When AuAg2Y2Ca [I4mm] is calculated with MACE-MPA-0 (machine-learned potential), the C44 is 25.64 GPa, the Poisson's ratio (Voigt–Reuss–Hill average) is 0.284, the polycrystalline longitudinal sound velocity is 3.446 km s⁻¹, the speed of sound (shear waves, polycrystal) is 1.893 km s⁻¹ and the Debye characteristic temperature from elastic data is 216.4 K. When ScAl2N3 [I-4m2] is calculated with SevenNet-0 (machine-learned potential), the C44 is 89.10 GPa, the Poisson's ratio (Voigt–Reuss–Hill average) is 0.334, the polycrystalline longitudinal sound velocity is 9.199 km s⁻¹, the speed of sound (shear waves, polycrystal) is 4.590 km s⁻¹ and the Debye characteristic temperature from elastic data is 672.0 K. When Hf3C2O [P-3m1] is calculated with SevenNet-0 (machine-learned potential), the C44 is 99.28 GPa, the Poisson's ratio (Voigt–Reuss–Hill average) is 0.304, the polycrystalline longitudinal sound velocity is 5.341 km s⁻¹, the speed of sound (shear waves, polycrystal) is 2.832 km s⁻¹ and the Debye characteristic temperature from elastic data is 408.6 K. We ran PET-OMat-S (machine-learned potential) on AgAuSc [I4mm] and found that its C44 is 52.26 GPa and its Poisson's ratio (Voigt–Reuss–Hill average) is 0.315.